Calculated properties

| Formula | Symmetry | Theory | Result |
|---|---|---|---|
| dysprosium hexacyanocobaltate (DyCo(CN)₆) | P6₃/mmc | r²SCAN | nearest-neighbour C–N distance 1.16 angstrom; nearest-neighbour Co–C distance 1.87 angstrom; nearest-neighbour Dy–N distance 2.35 angstrom |
| InZr₃ | Pm-3m | r²SCAN | nearest-neighbour Zr–In distance 3.16 angstrom; first-neighbor distance r(Zr–Zr) 3.16 angstrom |
| CInY₃ | Pm-3m | r²SCAN | nearest-neighbour Y–C distance 2.46 angstrom; nearest-neighbour Y–In distance 3.48 angstrom |
| Sc3IrAl3Si2 | P-62m | r²SCAN | nearest-neighbour Al–Si distance 2.57 angstrom; nearest-neighbour Ir–Al distance 2.57 angstrom; nearest-neighbour Sc–Ir distance 2.76 angstrom |
| Mn2VO6 | P42/mnm | r2SCAN+U | nearest-neighbour Mn–O distance 1.89 angstrom; nearest-neighbour V–O distance 1.90 angstrom |
| AmNa₃O₁₂Ta₄ | Amm2 | r²SCAN | nearest-neighbour Ta–O distance 1.97 angstrom; nearest-neighbour Na–O distance 2.44 angstrom; nearest-neighbour Am–O distance 2.60 angstrom |
| Br₃RbZn | Cmc2₁ | r2SCAN+rVV10 | nearest-neighbour Zn–Br distance 2.37 angstrom; nearest-neighbour Rb–Br distance 3.56 angstrom |
| Br₂Cl₂K₂Pd | Pmm2 | r2SCAN+rVV10 | nearest-neighbour Pd–Cl distance 2.34 angstrom; nearest-neighbour Pd–Br distance 2.44 angstrom; nearest-neighbour K–Cl distance 3.19 angstrom |
| AsGaSnSr₂ | P2₁/m | r2SCAN+rVV10 | nearest-neighbour Ga–As distance 2.37 angstrom; nearest-neighbour Ga–Sn distance 2.67 angstrom; nearest-neighbour Sr–As distance 3.00 angstrom |
| CsF₆SrV | Imma | r2SCAN+U | nearest-neighbour V–F distance 1.91 angstrom; nearest-neighbour Sr–F distance 2.35 angstrom; nearest-neighbour Cs–F distance 2.94 angstrom |
| GdO₂SSm | P3m1 | r²SCAN | nearest-neighbour Gd–O distance 2.31 angstrom; nearest-neighbour Sm–O distance 2.32 angstrom; nearest-neighbour Gd–S distance 2.92 angstrom |
| Ir₃Nb₂Rh₃ | Pmmm | r²SCAN | nearest-neighbour Nb–Ir distance 2.74 angstrom; nearest-neighbour Rh–Ir distance 2.74 angstrom; first-neighbor distance r(Rh–Rh) 2.74 angstrom |